Simulation summary

| crystal | symmetry | system | functional | density of states within about 0.2 eV of the Fermi energy [states/eV per atom] | mean magnitude of the group velocity on the Fermi surface [10⁵ m/s] |
|---|---|---|---|---|---|
| ZrMo2C | Cmmm, orthorhombic | on the lattice of ZrTa2C | HSEsol | 0.686 | 3.579 |
| LaYAgZn | F-43m, cubic | - | DFT (LDA) | 1.087 | 2.981 |